Simulation summary

rhombohedral Y3Se2SF3 (R32); PBEsol; formation energy from the elements: -2.9 eV/atom
tetragonal Zn4Sb2IBr (I-4); r²SCAN; formation energy from the elements: -0.4 eV/atom
Sc2CuSn (F-43m); PET-MAD-S 1.6 (machine-learned potential); formation energy from the elements: -0.1 eV/atom
trigonal Fe2In3 (P-3m1); HSE06; formation energy from the elements: 0.1 eV/atom